* a-In-Zn-O (cation ratio In:Zn = 2:1), In atom (bonded to 5 O; 3.78 Å from the defect) at an O vacancy (charge +2; the missing O was bonded to 1 In and 3 Zn; nearest metals Zn at 1.8 Å, Zn at 2.0 Å, In at 2.7 Å, Zn at 2.7 Å and In at 3.3 Å): LAK on r²SCAN geometries (remark: such values missed their lab check, which had only other elements; a learned potential made the glass) ¹¹⁵In NMR quadrupolar coupling parameter C_Q -298 MHz
* a-In-Zn-O (cation ratio In:Zn = 5:1), In atom (bonded to 6 O at 2.14 to 2.46 Å), no defects, quench #4: r2SCAN (remark: such values missed their lab check, which had only other elements; a learned potential made the glass) ¹¹⁵In NMR quadrupolar coupling parameter C_Q -62 MHz, quadrupolar asymmetry parameter ηQ 0.64
* a-In-Ga-O (cation ratio In:Ga = 2:1), In atom (bonded to 6 O; 3.35 Å from the defect) at interstitial H (charge -1; as H on metal; nearest metals In at 1.9 Å, In at 2.0 Å, In at 2.3 Å, Ga at 3.2 Å and In at 3.3 Å): r2SCAN (remark: such values missed their lab check, which had only other elements; a learned potential made the glass; usually not the lowest form at this charge) ¹¹⁵In NMR quadrupolar coupling parameter C_Q -217 MHz, quadrupolar asymmetry parameter ηQ 0.89
* amorphous In₂O₃, In atom (bonded to 5 O at 2.09 to 2.22 Å), no defects, quench #5: r2SCAN (remark: such values missed their lab check, which had only other elements; a learned potential made the glass) ¹¹⁵In NMR quadrupolar coupling parameter C_Q -156 MHz, quadrupolar asymmetry parameter ηQ 0.61